formula  symmetry  case  functional  remark  result
Sc3AsSe2  C2/c, #15  spin-orbit: if heavy  r2SCAN  -  phonon-limited resistivity at 300 K along the best direction in r2SCAN, with any correction for spin-orbit coupling 21.63 μΩ cm; ratio of the highest to the lowest resistivity by direction in r2SCAN, with any correction for spin-orbit coupling 1.64; phonon-limited resistivity at 77 K by Ziman's formula in r2SCAN, with any correction for spin-orbit coupling 3.54 μΩ cm; rise of the phonon-limited resistivity with temperature at 300 K in r2SCAN, with any correction for spin-orbit coupling 0.370 % per K; Drude lifetime of the electrons at 300 K in r2SCAN, with any correction for spin-orbit coupling 10.0 fs; plasma energy in r2SCAN, with any correction for spin-orbit coupling 4.29 eV
Sr2CaPbSe4  P4/mmm, #123  wavelength: 980, thickness: 1000, diameter: 20, bias: 1, gap: HSE06, bands: hse06  AMSET (on HSE06's bands)  -  mobility of electrons in the photodiode 232.0 cm²/(V s); mobility of holes in the photodiode 169.4 cm²/(V s)
Sr6PbFe4O10Br4Cl2  Pmm2, #25  -  HSE06  or more, without spin-orbit coupling  hole mass in HSE06, in the heaviest direction 50 mₑ
CdInTe2  R-3m, #166  -  r2SCAN  -  bulk modulus 51 GPa
Ge7Te8  P-3m1, #164  -  r2SCAN  -  density 5.67 g/cm³; energy above competing phases 31 meV/atom; cohesive energy 3.05 eV/atom; states at Fermi level 0.18 per eV per atom
MgPtO3  R-3, #148  temperature: 300  Boltzmann equation in PET-MAD, on a structure that the potential relaxed and DFT didn't  -  mean lattice thermal conductivity at 300 K by the Boltzmann equation in a learned potential 18.60 W/(m K); lattice thermal conductivity in its best direction at 300 K by the Boltzmann equation in a learned potential 21.50 W/(m K); lattice thermal conductivity in its worst direction at 300 K by the Boltzmann equation in a learned potential 12.78 W/(m K); ratio of the best direction's lattice thermal conductivity to the worst's at 300 K by the Boltzmann equation in a learned potential 1.68; mean lattice thermal conductivity with one isotope of each element at 300 K by the Boltzmann equation in a learned potential 18.78 W/(m K); mean width of the phonons, as a share of their frequency, at 300 K by the Boltzmann equation in a learned potential 0.95 %
BaMg4SnBi2  R-3m, #166  -  PBE0  -  calculated least direct gap 1.43 eV; density 5.17 g/cm³; energy above competing phases -1 meV/atom
L12 ZrPt3  Pm-3m  -  r2SCAN+rVV10  -  bulk modulus 251 GPa
Co3RuB5  I41/amd  -  r2SCAN  -  calculated band gap 0.00 eV
Mg4BiSb2Te  R-3m, #166  -  optB86b-vdW  -  density 4.82 g/cm³; energy above competing phases 36 meV/atom; states at Fermi level 0.07 per eV per atom
ZnThN2  P63/mmc  -  HSE06  -  calculated least direct gap 2.73 eV; density 7.43 g/cm³; energy above competing phases -5 meV/atom
ZnSb2  P41212, #92  temperature: 900, bands: hse06, carriers: electrons, doping: 19  perturbation theory (r2SCAN)  -  electronic permittivity, as AMSET was given it 12.9